compound; functional; remark; result
amorphous HfLuTiOx (Hf:Lu:Ti = 64:30:6); r²SCAN+rVV10; "a learned potential made the glass; this method failed its lab check; its conductivities tend to be low"; "thermal conductivity (Allen-Feldman, 100 K) 0.394 W m-1 K-1; thermal conductivity (Allen-Feldman, 150 K) 0.542 W m-1 K-1; thermal conductivity (Allen-Feldman, 200 K) 0.656 W m-1 K-1; thermal conductivity (Allen-Feldman, 250 K) 0.739 W m-1 K-1; thermal conductivity (Allen-Feldman, 400 K) 0.872 W m-1 K-1; thermal conductivity (Allen-Feldman, 500 K) 0.913 W m-1 K-1"
amorphous zirconium tantalum oxide (Ta/(Zr+Ta) = 0.19); r²SCAN+rVV10; "a learned potential made the glass; this method failed its lab check; its conductivities tend to be low"; "thermal conductivity (Allen-Feldman, 100 K) 0.470 W m-1 K-1; thermal conductivity (Allen-Feldman, 150 K) 0.672 W m-1 K-1; thermal conductivity (Allen-Feldman, 200 K) 0.817 W m-1 K-1; thermal conductivity (Allen-Feldman, 250 K) 0.920 W m-1 K-1; thermal conductivity (Allen-Feldman, 400 K) 1.08 W m-1 K-1; thermal conductivity (Allen-Feldman, 500 K) 1.13 W m-1 K-1"
amorphous HfNbYSiOx (Hf:Nb:Y:Si = 36:29:29:6); r²SCAN+rVV10; "a learned potential made the glass; this method failed its lab check; its conductivities tend to be low"; thermal conductivity (Allen-Feldman, 600 K) 0.958 W m-1 K-1
amorphous Sb–Se (58 at.% Sb and 42 at.% Se); r²SCAN+rVV10; "a learned potential made the glass; this method failed its lab check; its conductivities tend to be low"; "thermal conductivity (Allen-Feldman, 100 K) 0.159 W m-1 K-1; thermal conductivity (Allen-Feldman, 150 K) 0.168 W m-1 K-1; thermal conductivity (Allen-Feldman, 200 K) 0.171 W m-1 K-1; thermal conductivity (Allen-Feldman, 250 K) 0.173 W m-1 K-1; thermal conductivity (Allen-Feldman, 400 K) 0.175 W m-1 K-1; thermal conductivity (Allen-Feldman, 500 K) 0.175 W m-1 K-1"
amorphous ZnSnGeWOx (Zn:Sn:Ge:W = 46:23:17:14); r²SCAN+rVV10; "a learned potential made the glass; this method failed its lab check; its conductivities tend to be low"; thermal conductivity (Allen-Feldman, 600 K) 0.742 W m-1 K-1
amorphous B42H23Si23N12 at 1.703 g/cm³; r²SCAN+rVV10; "a learned potential made the glass; this method failed its lab check; its conductivities tend to be low"; "thermal conductivity (Allen-Feldman, 100 K) 0.278 W m-1 K-1; thermal conductivity (Allen-Feldman, 150 K) 0.382 W m-1 K-1; thermal conductivity (Allen-Feldman, 200 K) 0.451 W m-1 K-1; thermal conductivity (Allen-Feldman, 250 K) 0.499 W m-1 K-1; thermal conductivity (Allen-Feldman, 400 K) 0.577 W m-1 K-1; thermal conductivity (Allen-Feldman, 500 K) 0.603 W m-1 K-1"
amorphous Si-Al-O-N (cation ratio Si:Al = 62:38, N/(N+O) = 0.1); r²SCAN+rVV10; "a learned potential made the glass; this method failed its lab check; its conductivities tend to be low"; "thermal conductivity (Allen-Feldman, 100 K) 0.472 W m-1 K-1; thermal conductivity (Allen-Feldman, 150 K) 0.700 W m-1 K-1; thermal conductivity (Allen-Feldman, 200 K) 0.864 W m-1 K-1; thermal conductivity (Allen-Feldman, 250 K) 0.984 W m-1 K-1; thermal conductivity (Allen-Feldman, 400 K) 1.19 W m-1 K-1; thermal conductivity (Allen-Feldman, 500 K) 1.27 W m-1 K-1"
amorphous HfSiLaOx (Hf:Si:La = 50:29:21); r²SCAN+rVV10; "a learned potential made the glass; this method failed its lab check; its conductivities tend to be low"; "thermal conductivity (Allen-Feldman, 100 K) 0.350 W m-1 K-1; thermal conductivity (Allen-Feldman, 150 K) 0.470 W m-1 K-1; thermal conductivity (Allen-Feldman, 200 K) 0.558 W m-1 K-1; thermal conductivity (Allen-Feldman, 250 K) 0.622 W m-1 K-1; thermal conductivity (Allen-Feldman, 400 K) 0.727 W m-1 K-1; thermal conductivity (Allen-Feldman, 500 K) 0.761 W m-1 K-1"
amorphous SiSnGaInOx (Si:Sn:Ga:In = 30:27:23:20); r²SCAN+rVV10; "a learned potential made the glass; this method failed its lab check; its conductivities tend to be low"; "thermal conductivity (Allen-Feldman, 100 K) 0.385 W m-1 K-1; thermal conductivity (Allen-Feldman, 150 K) 0.504 W m-1 K-1; thermal conductivity (Allen-Feldman, 200 K) 0.583 W m-1 K-1; thermal conductivity (Allen-Feldman, 250 K) 0.638 W m-1 K-1; thermal conductivity (Allen-Feldman, 400 K) 0.725 W m-1 K-1; thermal conductivity (Allen-Feldman, 500 K) 0.754 W m-1 K-1"
amorphous N52Si48 at 2.686 g/cm³; r²SCAN+rVV10; "a learned potential made the glass; this method failed its lab check; its conductivities tend to be low"; "thermal conductivity (Allen-Feldman, 100 K) 0.471 W m-1 K-1; thermal conductivity (Allen-Feldman, 150 K) 0.746 W m-1 K-1; thermal conductivity (Allen-Feldman, 200 K) 0.952 W m-1 K-1; thermal conductivity (Allen-Feldman, 250 K) 1.10 W m-1 K-1; thermal conductivity (Allen-Feldman, 400 K) 1.36 W m-1 K-1; thermal conductivity (Allen-Feldman, 500 K) 1.44 W m-1 K-1"
amorphous SiC (atomic ratio Si:C = 66:34, mass density 2.531 g cm⁻³); r²SCAN+rVV10; "a learned potential made the glass; this method failed its lab check; its conductivities tend to be low"; thermal conductivity (Allen-Feldman, 600 K) 0.996 W m-1 K-1
amorphous Al-Si-O-N (cation ratio Al:Si = 80:20, N/(N+O) = 0.5); r²SCAN+rVV10; "a learned potential made the glass; this method failed its lab check; its conductivities tend to be low"; "thermal conductivity (Allen-Feldman, 100 K) 0.542 W m-1 K-1; thermal conductivity (Allen-Feldman, 150 K) 0.874 W m-1 K-1; thermal conductivity (Allen-Feldman, 200 K) 1.13 W m-1 K-1; thermal conductivity (Allen-Feldman, 250 K) 1.31 W m-1 K-1; thermal conductivity (Allen-Feldman, 400 K) 1.63 W m-1 K-1; thermal conductivity (Allen-Feldman, 500 K) 1.73 W m-1 K-1"
amorphous SiGeNaOx (Si:Ge:Na = 56:23:21); r²SCAN+rVV10; "a learned potential made the glass; this method failed its lab check; its conductivities tend to be low"; thermal conductivity (Allen-Feldman, 600 K) 0.798 W m-1 K-1
amorphous Ge17Se48Te35; r²SCAN+rVV10; "a learned potential made the glass; this method failed its lab check; its conductivities tend to be low"; thermal conductivity (Allen-Feldman, 600 K) 0.129 W m-1 K-1
amorphous SiCaOx (Si:Ca = 73:27); r²SCAN+rVV10; "a learned potential made the glass; this method failed its lab check; its conductivities tend to be low"; "thermal conductivity (Allen-Feldman, 100 K) 0.441 W m-1 K-1; thermal conductivity (Allen-Feldman, 150 K) 0.602 W m-1 K-1; thermal conductivity (Allen-Feldman, 200 K) 0.710 W m-1 K-1; thermal conductivity (Allen-Feldman, 250 K) 0.787 W m-1 K-1; thermal conductivity (Allen-Feldman, 400 K) 0.922 W m-1 K-1; thermal conductivity (Allen-Feldman, 500 K) 0.971 W m-1 K-1"
amorphous TaTiLaOx (Ta:Ti:La = 61:26:13); r²SCAN+rVV10; "a learned potential made the glass; this method failed its lab check; its conductivities tend to be low"; thermal conductivity (Allen-Feldman, 600 K) 0.849 W m-1 K-1